Calculated properties

Task: estimate the r²SCAN result for an extra Hf atom in amorphous TaN (relaxed from the largest voids, mean over sites) (remark: this method missed its lab check; a learned potential made the glass; single hops understate the barrier to diffusion).
Answer: minimum single-hop barrier 2.28 eV and insertion energy at the transition state of the easiest hop, with respect to bulk Hf 1.44 eV

Task: estimate the RPBE on rescaled PBEsol geometries result for an unsupported 0.71-nm-thick nanosheet with (100) faces, made of cobalt aluminide (#221) (5 atomic planes, top and bottom surfaces terminated by aluminum) (remark: this method missed its lab check on elements' work functions).
Answer: work function Φ 3.46 eV

Q: What does LDA give for Lu-substituted wurtzite GaN (16.7% cation-site substitution) ((0001) epitaxial film, +3% biaxial strain, alloy modeled by one Ga40Lu8N48 SQS) (remark: not checked against measurements)?
A: The longitudinal wave velocity along the c axis at constant electric displacement is 6.37 km/s.

Q: What does rev-vdW-DF2 give for CH3CH2CH3 adsorbed on Ni/Si-terminated NiSi(010) (axes b < a < c)?
A: The ΔZPE of adsorption is 0 eV, the sum of net atomic Bader charges over the adsorbate is -0.03 e, the ΔΦ (after minus before adsorption) at one adsorbate per 1.16 nm² is -0.21 eV and the harmonic ν_max of the adsorbate is 2996 cm⁻¹.

Task: estimate the r2SCAN+rVV10 result for the etch step (*O)SiF3 + HF(g) + HF(g) → *OH + HF(g) + SiF4(g) (HF breaking the last Si-O back bond, with a second HF as the proton's relay; once the site has reacted with 2 HF) on OH-terminated a-SiO2, 4.1 OH/nm² (Si site with initial d(Si–F) = 1.56, 1.57, 1.57 Å and d(Si–O) = 1.60 Å, 1.45 nm² supercell) (remark: this method missed its lab check on barriers; a higher saddle may lie on the way; one patch of a glass that a learned potential made; one site of one small amorphous model; the surface is metastable, as it has a lower form).
Answer: energy barrier from the adsorbed state 0.89 eV, ΔETS (relative to the separated reactants) -0.19 eV and activation energy of the reverse reaction, measured from the adsorbed products 0.71 eV

Task: estimate the r2SCAN+rVV10 result for the reaction BuNH2 → C4H10N* + H* (by C-H scission, with the H going to the surface's N; BuNH2 = butylamine) on clean TiN(100) (1.16 nm² supercell) (remark: this method missed its lab check on barriers).
Answer: reaction barrier from the adsorbed state 1.36 eV and saddle-point energy relative to the isolated reactants 0.02 eV

Task: estimate the LAK on r2SCAN geometries result for an O atom (neighbours Ga at 1.89 Å (which has 5 O), In at 2.13 Å (5 O), In at 2.21 Å (6 O); 2.94 Å from the defect) at an O vacancy (charge +1; the missing O was bonded to 3 In and 1 Ga; nearest metals Ga at 1.8 Å, In at 2.3 Å, In at 2.6 Å, In at 2.7 Å and Ga at 3.6 Å) in amorphous oxide of In and Ga in the atomic ratio 1:1 (remark: a learned potential made the glass; this form is never the stable one in HSE06).
Answer: local s spin magnetization inside the PAW sphere 0.006 electrons and spin-up minus spin-down p occupancy of the atom's PAW sphere 0.054 electrons

Task: estimate the PBEsol ΔSCF on r2SCAN geometries result for the C–vacancy complex (C_Al–V_Al) in corundum (alumina) (charge -2, atom: C with 3 O at 1.29 Å, part of the defect) (remark: such values missed their lab check; less sure, as charge may have moved towards the hole).
Answer: C 1s BE shift referenced to the carbon-on-aluminum defect with charge +1 -0.93 eV

Task: estimate the r2SCAN+rVV10 result for non-polar orthorhombic (Pbcn) HfO2 with Zr on 75% of the cation sites, with the dopants filling adjacent cation planes in turn, normal to the polar phase's b axis (no external stress, supercell composition Zr24Hf8O64).
Answer: volume per cation 36.75 Å^3

Task: estimate the r2SCAN+rVV10 result for the reaction HfCl4 → HfCl3* + Cl* at a full inhibitor layer of butylphosphonic acid (bound by BuPO3H2 → PC4H10O3* + ½ H2; 5.4 per nm²) on clean tungsten (110) surface (1.48 nm² supercell) (remark: not checked against measurements; includes a rearrangement of the surface; the inhibitors move aside, over an unknown barrier).
Answer: E(adsorbed products) − E(separated reactants) -0.35 eV

Q: What does harmonic transition-state theory on RPBE//rev-vdW-DF2 give for CH2CHCHCH* → CHCHCHCH* + H* on Ru(0001)?
A: The log10(kf/s⁻¹) at 200 °C is 9.0, the log10(kf/s⁻¹) at 300 °C is 9.6, the log10(kf/s⁻¹) at 400 °C is 10.0 and the log₁₀(k_−1/s⁻¹), reverse step, per site with θ = 1 for each reacting adsorbate, T = 300 °C is 6.1.

Q: What does RPBE//rev-vdW-DF2 give for MoOCl3_ads + AlH3_ads → AlH3Cl_ads + MoOCl2_ads over Mo(110) (remark: only an estimate, as no saddle converged; further bonds break past the saddle)?
A: The activation energy relative to the separately adsorbed reactants is 1.09 eV.

Q: What does LDA give for wurtzite Zn0.67Mg0.33O with Li on 4.17% of the cation sites and compensating vacancies on 2.08% of the O sites (stress-free, one quasi-random Zn30Mg16Li2O47 cell, single domain) (remark: not checked against measurements)?
A: The piezoelectric stress coefficient e33 is 1.49 C/m², the piezoelectric stress coefficient e31 is -0.64 C/m², the piezoelectric stress coefficient e15 is -0.47 C/m² and the e31,f is -1.50 C/m².

Task: estimate the r2SCAN ΔSCF on r2SCAN+rVV10 geometries result for a surface Ru atom (bonded to 6 Al and 4 Ru, and to C of the adsorbate; 0.1 Å above the adsorbate-free surface's top heavy atom) beside reacted GaMe3 (split into CH3Ga (on Ru), CH3 (on Ru) and CH3 (on Al and Ru)) on clean RuAl(110) (at a coverage of 1.00/nm²) (remark: its lab check passed, but had no case like this; its calibration, in a metal, may not carry over; other products may be lower).
Answer: EB(Ru 3d5/2) (EF = 0, calibrated to one experimental line) 278.79 eV

Task: estimate the HSE06 on r2SCAN geometries result for an O atom (bonded to 2 In, 1 Ga and 1 Zn; 2.73 Å from the defect) at interstitial H (charge -1; as H on metal; nearest metals In at 1.8 Å, In at 2.0 Å, In at 3.0 Å, Ga at 3.0 Å and Zn at 3.2 Å) in amorphous In-Ga-Zn oxide (In:Ga:Zn = 2:1:2) (remark: such values missed their lab check; a learned potential made the glass; usually not the lowest form at this charge).
Answer: NQCC C_Q for ¹⁷O -2.80 MHz

Q: What does HISS give for low-density a-InGaZnO4 (4.75 g/cm³) with interstitial O (remark: a learned potential made the glass; not checked against measurements, and a related check on crystals missed)?
A: The site-to-site variation (standard deviation) of the 0/-2 defect level is 0.22 eV and the standard deviation of ε(0/-2) − E_VBM across sites is 0.29 eV.

Task: estimate the r2SCAN ΔSCF result for the Sn–O complex (Sn_Hf–O_i) in monoclinic hafnium oxide (charge +2, atom: Hf with 8 O at 2.04 to 2.26 Å, 2.3 Å from the defect) (remark: such values missed their lab check, which had only other elements; the frozen core may make Hf's shifts 10 to 20% too large).
Answer: ΔEB(Hf 4f) relative to the perfect crystal 0.72 eV, initial-state Hf 4f binding-energy shift with respect to the pristine crystal 0.74 eV and final-state contribution to the Hf 4f core-level shift relative to the perfect crystal -0.02 eV

Q: What does r²SCAN give for the midpoint of the slip by 1/6[11-2] on (111) in a random fcc Ag0.917Cu0.083 alloy (without segregation) (remark: rough)?
A: The rigid-body expansion along the fault-plane normal is 0.08 Å.

Q: What does ωB97M-V//ωB97X-D3(BJ) give for the gas-phase dissociation Cu(OEt)⁻ → Cu + OEt⁻ (remark: not checked against measurements)?
A: The energy of dissociation at 0 K is 1.94 eV.

As measured, Ti3O5 (C2/m) has a formation enthalpy of -2459.4 kJ/mol (298 K).
Q: What does rev-vdW-DF2 give for Ti3O5 (C2/m) (remark: not checked against measurements)?
A: The ΔHf is -3.13 eV per atom.

Q: What does HSE06 give for coherent In0.5Al0.5As/In0.5Ga0.5As(001) heterostructure with no strain relaxation in In0.5Al0.5As (interface-1) (remark: the alloy is an ordered stand-in; not checked against measurements)?
A: The conduction band offset (CBM of In0.5Al0.5As less that of In0.5Ga0.5As) is 0.60 eV.

Task: estimate the PBEsol result for the band of the rock of CH3 bonded to Si (mixed with the Si-O stretch of OH bonded to Si; the highest in wavenumber of 3 such; 4 modes per cell) at the reacting site after the step O-H* + SiMe3(NMe2) → O-SiMe3* + HNMe2 on (0001) face of 4H-SiC with each surface silicon capped by a single OH group (cell area 1.0 nm²) (remark: an idealized termination; the product may have lower forms).
Answer: harmonic band position averaged over modes with intensities as weights 827 cm⁻¹

Q: What does LDA on r2SCAN+rVV10 geometries give for a vacancy of Ba paired with a vacancy of O at the 180° domain wall on (100) in tetragonal BaTiO3 (with a and b clamped to SrTiO3, charge 0, defect at (0, 0, 0) and (-0.5, -0.5, 0) of the non-polar parent's cell, one defect per 65 Å² of wall) (remark: not checked against measurements; the defect partly reverses its neighbours)?
A: The energy of attraction between the defect and the domain wall (negative if they repel) is 0.061 eV and the magnitude of the energy change of the defect from one domain to the other is 0.000 eV.

Task: estimate the rev-vdW-DF2//r2SCAN+rVV10 result for the reaction SiH2CH3* → SiH* + CH4(g) (elimination from an adsorbed fragment; the group's CH3 leaves with one of its own H atoms) at the two atoms of one dimer (Si-SiH2CH3 and Si-H) on otherwise H-covered Si(001)-2×1 (2.36 nm² cell) (remark: not checked against measurements).
Answer: ΔE to the non-interacting products (reaction energy) 1.64 eV, pre-desorption reaction energy (to adsorbed products) 1.52 eV and desorption energy of the volatile product 0.11 eV

Task: estimate the r2SCAN+rVV10 result for a free-standing (-111) slab of monoclinic (P21/c) ZrO2 with 5 cation layers (each surface carrying 1 added H2O per 44 Å²) (remark: not checked against measurements).
Answer: (d_1,2 − d_bulk)/d_bulk for cation planes numbered from the surface (mean over both sides of the slab) 0.1 % and (d_2,3 − d_bulk)/d_bulk for cation planes numbered from the surface (mean over both sides of the slab) 0.2 %

Q: What does r2SCAN+rVV10 give for the reaction [C2H3O2]* + TiCl4 → Cl* + [C2H3O2]TiCl3 at a full inhibitor layer of acetic acid (bound by AcOH + NH2* → C2H3O2* + NH3; 4.3 per nm²), less one molecule per cell, on a-Si3N4 slab terminated by NH2 (4.3 nm⁻²) and NH (4.3 nm⁻²) (1.16 nm² supercell) (remark: one patch of a glass that a learned potential made; the slab has a lower form)?
A: The reacting Ti-O distance at the transition state is 2.08 Å, the reacting Cl-Si distance at the transition state is 2.31 Å, the reacting Ti-Cl distance at the transition state is 2.50 Å and the reacting O-Si distance at the transition state is 2.10 Å.

Q: What does LC-ωPBE-D3(BJ)/SMD//B3LYP-D4 give for the aqueous cleavage of the Ga-O bond of Ga(OH)2(H2O)-OSn(OH)3 (a cluster model of an oxide of In, Ga, Zn or Sn, such as IGZO or ITO) by OH⁻ (3 additional explicit water molecules, 1 M etchant, hydrolysis) (remark: this method missed its lab check; the change with temperature is unreliable; the metal has fewer neighbors than in many solids, so may react far more easily than its film; the metal may hold too few waters; ωB97M-V's barriers on metals are below measured ones; forms with a further bridge, which can be much lower, were left out)?
A: The log10 of the Eyring rate constant per bond (s⁻¹) at 80 °C and 1 M etchant is 9.2.

Q: What does LAK on r2SCAN geometries give for a Ga atom (bonded to 5 O; 2.55 Å from the defect) at interstitial H (charge +1; as a hydroxyl; nearest metals Ga at 2.4 Å, In at 2.4 Å, Ga at 2.6 Å, Ga at 2.6 Å and In at 2.8 Å) in amorphous oxide of In and Ga in the atomic ratio 2:1 (remark: such values missed their lab check; a learned potential made the glass; includes a lasting rearrangement of the glass)?
A: The NQCC C_Q for Ga-71 is -24.5 MHz.

Q: What does HSE06 give for H hopping between interstitial positions in magnesium oxide (#225) (path: the lowest for long-range travel, charge -1) (remark: not checked against measurements)?
A: The ΔP_min, lowest principal value of the transition-state elastic dipole tensor less the orientational average of the ground-state one (P > 0 for expansion) is -7.0 eV, the middle eigenvalue of ΔP = P_saddle − ⟨P_ground state⟩, with ⟨ ⟩ the average over orientations (positive for lattice expansion) is 3.7 eV and the max. principal value of the migration dipole tensor, transition state minus orientational average of the ground state (> 0 for expansion) is 13.7 eV.

Task: estimate the rev-vdW-DF2 result for monolayer PtS2 on a polar monolayer of CuInP2S6 (√3×√3 on 1×1 cells, rotated by 30°, the polar layer strained to fit, the polar layer's dipole away from PtS2, which lies on its side without the Cu) (remark: not checked against measurements).
Answer: valence band offset (VBO) of PtS2 measured upward from the polar layer's valence band edge 0.243 eV, valence band edge Ev of PtS2 referenced to the vacuum level beneath the polar layer -5.805 eV, conduction-band offset (CBO) of PtS2 with respect to the polar layer 0.287 eV and vacuum-aligned CBM of PtS2 (vacuum reference below the polar layer) -4.178 eV

Q: What does r2SCAN ΔSCF on r2SCAN+rVV10 geometries give for a Cl atom (bonded to 3 Zn of the surface) of reacted MoO2Cl2 (split into ClMoO2 (on F, O and Zn) and Cl (on Zn)) on fluorinated wurtzite ZnO(10-10), with 11.9 F per nm² (at a coverage of 0.75/nm²) (remark: not checked against measurements; the surface is metastable, as it has a lower form; other products may be lower)?
A: The Cl 2p3/2 core-level shift with respect to Mo-bound Cl in gaseous MoO2Cl2 is -0.58 eV, the initial-state contribution to the Cl 2p3/2 core-level shift relative to Cl bonded to Mo in gas-phase MoO2Cl2 is 0.79 eV and the Cl 2p3/2 final-state shift (screening part only) vs. Mo-bonded Cl in MoO2Cl2(g) is -1.37 eV.

Task: estimate the HSE06 on r2SCAN geometries result for the metal atom (of those within 4 Å) whose 1s level changes most at interstitial H (charge +1) in a-In–Ga–Zn–O with cation ratio In:Ga:Zn = 2:1:3 (remark: such values missed their lab check, which had only other elements; a learned potential made the glass).
Answer: mean magnitude of the ¹¹⁵In quadrupolar coupling constant C_Q over 4 sites where that atom is In 201 MHz, smallest absolute ¹¹⁵In quadrupole coupling constant C_Q among 4 sites where the atom is In 37 MHz, ¹¹⁵In C_Q magnitude (max. of 4 In sites) 307 MHz and 1σ scatter of absolute ¹¹⁵In C_Q values over 4 sites occupied by In 121 MHz